Calculated properties

formula & symmetry & case & theory & remark & result \\
\hline
an isolated pair of neutral Pt atoms & - & lowest electronic state found, relative to the separate atoms & scalar-relativistic Hartree-Fock & not checked against measurements & energy relative to the separated atoms at R = 1 Å 330.7 eV; energy relative to the separated atoms at R = 1.1 Å 205.3 eV \\
dissociative ionization of gas-phase CoCl₂(PH₃) by electron impact to give CoCl(PH₃)⁺ + Cl + 2e⁻ & - & - & PBE0-D3(BJ)//ωB97X-D3(BJ) & not checked against measurements & Eth (thermochemical, 0 K) 11.06 eV \\
amorphous InGaZnO4 (cooled at 270 K/ps) & - & O atom (bonded to 2 In and 2 Zn; 3.33 Å from the defect) at an O vacancy holding one H (charge -1; as H on metal; the missing O was bonded to 2 In and 2 Ga; nearest metals Ga at 2.1 Å, In at 2.4 Å, Ga at 2.4 Å, In at 2.8 Å and In at 3.2 Å) & r2SCAN & such values missed their lab check; a learned potential made the glass; it may ionize in a larger cell; metals trap two of the electrons, and in HSE06 such forms are almost never as stable as charge +1; includes a lasting rearrangement of the glass & C_Q (e²qQ/h) of ¹⁷O -3.24 MHz; quadrupole asymmetry parameter η 0.67 \\
Cu_3 on Si(111) terminated with 1 ML CH₃, counted as one CH₃ per top Si atom & - & lowest form found, unreacted with the surface & PBEsol & the same calculation in r2SCAN+rVV10 missed its lab check; may include a change of the surface itself & formation energy per atom with respect to bulk metal 2.40 eV; binding energy per atom relative to free atoms (positive = bound) 1.67 eV \\
OH-terminated amorphous HfO₂ (6.7 OH nm⁻²) & - & tetrakis(ethylmethylamido)hafnium adsorbed on a full inhibitor layer of butanethiol (bound by BuSH + OH* → C4H9S* + H2O; 3.3 per nm²), 1.19 nm² cell & r2SCAN+rVV10 & one patch of a glass that a learned potential made & shortest distance from the molecule's N to an inhibitor's H 2.48 Å; z(Hf, precursor) − z(top heavy atom, undisturbed layer) 1.8 Å; net Bader charge on the adsorbed molecule 0.01 e \\
pristine Mo(110) & - & bis(diethylamino)silane adsorbed on a full inhibitor layer of aniline (bound by aniline → C6H6N* + ½ H2; 2.6 per nm²), less one molecule per cell,, 1.54 nm² cell, gas at 10 Pa & transition-state theory on r2SCAN+rVV10 & not checked against measurements; with estimated vibrations & log10 of the equilibrium fractional coverage by the intact molecule at 250 °C, ignoring reactions 0.0 \\
c-In₂O₃ & - & Li hopping between interstitial positions, path: the lowest for long-range travel, charge +1 & PBEsol & not checked against measurements & migration energy 0.43 eV; activation volume for migration (positive when the barrier increases with pressure) -0.4 Å3; minimum ∂Em/∂ε_biax over orientations, (001) plane, tensile strain positive -3 meV/%; maximum ∂Em/∂ε_biax over orientations, (001) plane, tensile strain positive 11 meV/%; lower limit over orientations of the slope of hopping barrier versus tensile strain, uniaxial loading along [110] -33 meV/%; upper limit over orientations of the slope of hopping barrier versus tensile strain, uniaxial loading along [110] 40 meV/% \\
amorphous 1:4:1 indium-gallium-zinc oxide & - & Ga atom (bonded to 4 O; 3.71 Å from the defect) at an O vacancy holding two H (charge 0; as two H on metals; the missing O was bonded to 1 In and 2 Ga; nearest metals Ga at 2.1 Å, Ga at 2.4 Å, In at 2.5 Å, Ga at 2.9 Å and Ga at 3.3 Å) & LAK on r2SCAN geometries & such values missed their lab check; a learned potential made the glass & ⁷¹Ga quadrupole coupling C_Q (eQV_zz/h) 9.2 MHz \\
orthorhombic HfSi & #62 & off-center Cl on Hf's site & RPBE & not checked against measurements & E_f − E_f,min for Cl sites, Hf-rich limit bounded by zero native defect formation energy 5.31 eV; E_f − E_f,min for Cl sites, Si-rich limit bounded by zero native defect formation energy 0.00 eV; formation energy relative to the most stable Cl site, at the midpoint of the chemical potential range 1.93 eV \\
the reaction SiBr3Cl* → SiBr3* + Cl* on Si-terminated TaSi2(10-12) & - & - & rev-vdW-DF2 & not checked against measurements & reaction energy at infinite separation of the adsorbed species -1.26 eV \\
gas-phase ion-pair formation e⁻ + Si(OH)3(OMe) → Si(OH)2(OMe)⁺ + OH⁻ + e⁻ & - & - & CCSD(T)//ωB97X-D3(BJ) & not checked against measurements & Eth (thermochemical, 0 K) 10.60 eV \\
zinc blende AlAs & - & O incorporated on the As sublattice (O_As), in its lowest form at each charge & DD-r2SCAN & not checked against measurements & P_min (q = +1, EF at VBM), lowest principal value of the elastic dipole tensor Pij (P > 0 for expansion) -14.0 eV; second-largest principal value of the elastic dipole tensor Pij at q = +1 with the Fermi level at the valence band edge (positive sign for expansion) -14.0 eV; P1 in the +1 charge state for EF = Ev (elastic dipole principal values ordered P1 ≥ P2 ≥ P3, positive for dilatation of the crystal) -0.8 eV \\
amorphous SiO₂ after drying, with 1.4 free OH/nm² and exposed, strained Si centers & - & C atom (bonded to 3 H and N; one of 6 alike) of intact adsorbed HfCp(NMe2)3, coverage 0.69 per nm² & HSE06 ΔSCF on r2SCAN+rVV10 geometries & its lab check passed, but had no case like this; one small patch, and a learned potential made the glass; the surface is metastable, as it has a lower form; partly dissociated, with a bond stretched by over 18% & C 1s binding energy (referenced to the vacuum level of the adsorbate-free surface, calibrated to one measured line) 291.65 eV \\
a-Si₃N₄ surface bearing 4.3 NH₂ groups and 4.3 NH groups per nm² & - & reaction N-H* + GeCl4 → N-GeCl3* + HCl, 1.16 nm² cell & r2SCAN+rVV10 & this method missed its lab check on barriers; includes a surface proton's move; its edge-sharing tetrahedra may be unusually reactive; one patch of a glass that a learned potential made; the slab has a lower form & activation barrier from the adsorbed state 0.74 eV \\
reaction step from RhF₅* and AlH₃F* to RhHF₅* and AlH₂F* on the Rh(111) facet & - & - & rev-vdW-DF2 & this method missed its lab check; a much lower path may exist; only an estimate, as no saddle converged; further bonds break past the saddle & activation energy relative to the separately adsorbed reactants 2.13 eV \\
ReI₃ → ReI₂ + I (gas phase) & - & - & r2SCAN-D4//ωB97X-D3(BJ) & not checked against measurements & energy required to break the bond at T = 0 K 2.32 eV \\
amorphous In-Ga-Zn oxide (In:Ga:Zn = 1:3:2) & - & O atom (bonded to 1 In, 1 Ga and 1 Zn; 2.87 Å from the defect) at an O vacancy (charge +2; the missing O was bonded to 1 In, 1 Ga and 2 Zn; nearest metals In at 2.4 Å, Zn at 2.5 Å, Zn at 2.8 Å, Ga at 3.0 Å and Ga at 3.3 Å) & r2SCAN & not checked against measurements; a learned potential made the glass; without the cell's charged background, about 0.2 eV higher per unit of positive charge; with the core hole its sign may differ & initial-state O 1s core-level binding energy shift relative to the O average in the defect-free film 0.16 eV; initial-state O 1s core-level shift (CLS) from the same atom's binding energy in the pristine structure 0.35 eV \\
amorphous 10:1:1 indium-gallium-zinc oxide & - & O atom (bonded to 4 In; 3.03 Å from the defect) at interstitial H (charge -1; as a hydroxyl; nearest metals Zn at 2.3 Å, Ga at 2.4 Å, In at 2.6 Å, In at 2.6 Å and In at 2.9 Å) & LAK on r2SCAN geometries & such values missed their lab check; a learned potential made the glass; it may ionize in a larger cell; metals trap two of the electrons, and in HSE06 such forms are almost never as stable as charge +1; includes a lasting rearrangement of the glass & C_Q (e²qQ/h) of ¹⁷O 1.85 MHz \\
4H-SiC & P63mc & F on C's site next to a vacancy of Si, 4H polytype, charge -1, on the Si site with 4 C at 1.88 to 1.89 Å and the C site with 4 Si at 1.88 to 1.90 Å & r2SCAN & such values missed their lab check & C 1s binding energy shift relative to defect-free bulk in the initial-state approximation (single atom 2.5 Å from the defect centre) -1.99 eV; initial-state C 1s core-level binding-energy shift relative to the perfect crystal, averaged over 2 atoms 2.6 Å from the defect center -2.19 eV; initial-state C 1s core-level binding-energy shift relative to the perfect crystal, averaged over 2 atoms 3.1 Å from the defect center -0.01 eV; initial-state C 1s core-level binding-energy shift relative to the perfect crystal, averaged over 2 atoms 3.8 Å from the defect center 0.17 eV \\
neutral F atom interacting with a neutral La atom in vacuum & - & lowest electronic state found, relative to the separate atoms & scalar-relativistic Hartree-Fock & not checked against measurements & energy relative to the separated atoms at R = 0.2 Å 9027.4 eV; energy relative to the separated atoms at R = 0.25 Å 5549.8 eV; energy relative to the separated atoms at R = 0.3 Å 3675.9 eV; energy relative to the separated atoms at R = 0.4 Å 1811.9 eV; energy relative to the separated atoms at R = 0.45 Å 1304.2 eV; energy relative to the separated atoms at R = 0.5 Å 960.1 eV \\
bare (0001) surface of α-Al₂O₃ & - & F atom (in F4Mo; bonded to Mo, and to Al of the surface) of reacted MoF6 (split into F4Mo (on Al and O) and 2 × F (on Al)), coverage 0.73 per nm² & HSE06 ΔSCF on r2SCAN+rVV10 geometries & not checked against measurements; other products may be lower & chemical shift ΔEb of the fluorine 1s binding energy relative to fluorine bonded to molybdenum in MoF₆ vapour -2.13 eV \\
gas-phase protolysis Ir(Me-amd)(CO)2 + N2H4 → Ir(NH2NH)(CO)2 + HMe-amd & - & HMe-amd: N,N'-dimethylacetamidine, Me-amd: N,N'-dimethylacetamidinate & ωB97X-D3(BJ) & - & reacting Ir-N bond length in reactant 1 2.08 Å; first-reactant Mayer bond order for the Ir–N bond that undergoes reaction 1.02; q(Ir) (Hirshfeld, reactant 1) 0.06 e; separation between the H and N atoms of the second reactant's reacting bond 1.02 Å; Mayer's bond order for the reacting hydrogen-nitrogen bond in the second-listed reactant 0.99 \\
beta-Ga₂O₃ & - & W incorporated on the Ga sublattice (W_Ga), on the Ga site with 6 O neighbours at a mean 2.00 Å, net spin 0 μB at charge +3 and 1 μB at charge +2 & DD-r2SCAN & from an extrapolated curve; such barriers missed their lab check, and real ones can be far lower & classical electron capture barrier at charge +3 from the configuration coordinate diagram 0.77 eV \\
vacuum-separated ZrO₂ (100) slab containing 8 cation planes and constructed from the tetragonal structure (space group P42/nmc) & - & indexed on a 3.6 × 3.6 × 5.2 Å cell, with 3 HF taken up on each face per 37 Å² cell & r2SCAN+rVV10 & not checked against measurements; it may have no barrier to the lower form; sensitive to the arrangement of H; only metastable; the k-mesh can miss a band edge & ionization energy (IE) on the side with the higher vacuum energy 7.77 eV; ionization potential (IP) at the face with the lower vacuum level 7.44 eV; electron affinity Eea of the termination with the higher vacuum energy 3.47 eV; electron affinity (EA) on the lower-vacuum-level side 3.13 eV; computed energy band gap (counting any surface states) 4.30 eV \\